{"formula": "Zn2PbO3", "sg": "Immm", "case": "pressure: 5 GPa", "xc": "r2SCAN+D3(BJ)", "volume [Å³ per atom]": 12}
{"formula": "Ge2Si11C", "sg": "Imm2", "case": "+1.6% biaxial strain in the (100) plane", "xc": "GGA-PBEsol", "volume [Å³ per atom]": 19}
{"formula": "SnCdCu2SeTe3", "sg": "Cm", "case": "-1% [100] uniaxial strain", "xc": "MACE-MPA-0 (machine-learned potential)", "volume [Å³ per atom]": 30}
{"formula": "WTa3As4", "sg": "P-1", "xc": "MACE-MPA-0 (machine-learned potential)", "volume [Å³ per atom]": 17}